optB88-vdW//r²SCAN+rVV10 predicts that the reaction Si-H* + Hf(NEtMe)4 → Si-Hf(NEtMe)3* + HNEtMe (Hf(NEtMe)4 = tetrakis(ethylmethylamido)hafnium) on (101)-oriented α-cristobalite SiO2 with surface Si–H species at an areal density of 4.9 nm⁻² (in-plane cell area 1.63 nm²) (remark: r2SCAN+rVV10 missed its lab check on barriers) has an activation barrier from the adsorbed state of 1.26 eV and a transition-state energy referenced to the reactants at infinite separation of 0.30 eV. r²SCAN+rVV10 predicts that the reaction Ru(acac)(CO)2* + H2 → RuH(CO)2* + Hacac on TiN(111), with a full layer of O in the places of the next N, and H on one O in three, carrying the product of O-H* + Ru(acac)2(CO)2 → O-Ru(acac)(CO)2* + Hacac (in-plane cell area 1.62 nm²) (remark: not checked against measurements; the precursor's own reaction is doubtful) has an activation barrier from the adsorbed state of 1.17 eV, a transition-state energy referenced to the reactants at infinite separation of 1.11 eV, a ΔEr for forming the adsorbed products from the non-interacting reactants of 0.56 eV, a reaction energy to the fully separated products, referenced to the separated reactants of 0.78 eV and a ΔE_des (gaseous product) of 0.23 eV. rev-vdW-DF2//r²SCAN+rVV10 predicts that the reaction SiH3Cl → SiH3* + Cl* on a-HfO2 with a surface OH coverage of 6.7 per nm² (in-plane cell area 1.19 nm²) (remark: r2SCAN+rVV10 missed its lab check on barriers; a lower path may exist; an adduct forms first, over the path's highest saddle; one patch of a glass that a learned potential made) has an activation barrier from the adsorbed state of 0.04 eV, a transition-state energy (relative to the separated reactants, after an earlier step) of -0.47 eV and a transition-state energy of an earlier step on adsorption (relative to the separated reactants) of -0.26 eV. r²SCAN+rVV10 predicts that the reaction C9H13O3Si* + H2 → SiPh(OMe)3 + H* at a full inhibitor layer of trimethoxy(phenyl)silane (bound by SiPh(OMe)3 → SiC9H13O3* + ½ H2; 1.3 per nm²) on clean (110) surface of tungsten (in-plane cell area 1.48 nm²) (remark: this method missed its lab check on layers' densities and losses; some of the layer's molecules broke further as it was packed) has an activation barrier from the adsorbed state of 0.48 eV, a transition-state energy referenced to the reactants at infinite separation of 0.38 eV, a ΔEr for forming the adsorbed products from the non-interacting reactants of -1.48 eV, a reaction energy to the fully separated products, referenced to the separated reactants of 2.61 eV and a ΔE_des (gaseous product) of 4.09 eV. optB88-vdW//r²SCAN+rVV10 gives the reaction [C4H9S]* + Cu(hfac)2 → hfac* + [C4H9S]Cu(hfac) (Cu(hfac)2 = bis(hexafluoroacetylacetonato)copper) at a full inhibitor layer of butanethiol (bound by BuSH → C4H9S* + ½ H2; 6.1 per nm²), less one molecule per cell, on clean (111) surface of copper (in-plane cell area 1.48 nm²) (remark: not checked against measurements; a surface atom is drawn up, over an unknown barrier; from a constrained structure, not a true saddle; the adsorbed precursor is ionized, so this holds only at about one per cell) an activation barrier from the adsorbed state of 2.06 eV. r²SCAN+rVV10 gives the reaction HfCp2Cl2 → Hf(C5H5)2Cl* + Cl* (HfCp2Cl2 = dichlorobis(cyclopentadienyl)hafnium) on bare Co(0001) (0.84 nm² cell) (remark: this method missed its lab check on barriers; a higher saddle may lie on the way; crowded by its periodic images; the adsorbed molecule has a nearly broken bond) an activation barrier from the adsorbed state of 0.12 eV. rev-vdW-DF2//r²SCAN+rVV10 gives the reaction HfCp(OMe)3 → Hf(OMe)3* + C5H5* (HfCp(OMe)3 = (cyclopentadienyl)trimethoxohafnium) on disordered RuO2 layer on Ru(0001), with 3.8 OH per nm² (a model of ruthenium's native oxide) (1.57 nm² cell) (remark: r2SCAN+rVV10 missed its lab check on barriers; a lower path may exist; includes a change of the surface's moments; includes a rearrangement of the surface; its electronic state is in doubt; one patch of a glass that a learned potential made) an activation barrier from the adsorbed state of 1.55 eV. rev-vdW-DF2//r²SCAN+rVV10 predicts that the reaction [C6H5O]* + MoCl5 → Cl* + [C6H5O]MoCl4 at a full inhibitor layer of phenol (bound by phenol → C6H5O* + H*; 1.7 per nm²), less one molecule per cell, on NH2/NH-terminated amorphous Si3N4 (4.3 NH2/nm², 4.3 NH/nm²) (in-plane cell area 1.16 nm²) (remark: not checked against measurements; from a constrained structure, not a true saddle; its edge-sharing tetrahedra may be unusually reactive; its electronic state is in doubt; one patch of a glass that a learned potential made; the slab has a lower form) has an activation barrier from the adsorbed state of 2.21 eV. HSE06-D3(BJ)//r²SCAN+rVV10 predicts that the reaction MoH(C5H5)2* + H2 → MoH2(C5H5)2* + H* (with that H on an atom that held the fragment, and then MoC10H12 leaves to the gas) on amorphous Ta2O5 with adsorbed O-MoH(C5H5)2* (OH density 4.7 per nm²) from the reaction of molybdenocene dihydride with O-H* that releases H2 (in-plane cell area 1.27 nm²) (remark: not checked against measurements; a lower path may exist; one patch of a glass that a learned potential made; the precursor's own reaction is doubtful; the slab has a lower form) has an activation barrier from the adsorbed state of 1.09 eV and a transition-state energy referenced to the reactants at infinite separation of 0.98 eV. rev-vdW-DF2//r²SCAN+rVV10 predicts that the reaction MoOCl3* + H2 → MoHCl3(OH)* on amorphous TiO2 with 4.1 OH per nm², carrying the product of O-H* + MoOCl4 → O-MoOCl3* + HCl (1.46 nm² cell) (remark: not checked against measurements; one patch of a glass that a learned potential made) has an activation barrier from the adsorbed state of 1.71 eV, a transition-state energy referenced to the reactants at infinite separation of 1.65 eV and a ΔEr for forming the adsorbed products from the non-interacting reactants of 0.65 eV. r²SCAN+rVV10 gives the reaction AsH3 → AsH2* + H* on Ge(100)-(2×1), with one H on each dimer atom (1.28 nm² cell) (remark: this method missed its lab check on barriers) an activation barrier from the adsorbed state of 1.98 eV and a transition-state energy referenced to the reactants at infinite separation of 1.76 eV. r²SCAN+rVV10 gives the reaction HfCp2Cl2 → C10H9Cl2Hf* + H* (by C-H scission, with the H going to the surface's N; HfCp2Cl2 = dichlorobis(cyclopentadienyl)hafnium) on distorted cubic TaN(100), bare (in-plane cell area 1.54 nm²) (remark: this method missed its lab check on barriers; a structure isn't fully relaxed; its electronic state is in doubt; the ideal slab's distortion is peculiar to this cell) an activation barrier from the adsorbed state of 0.71 eV.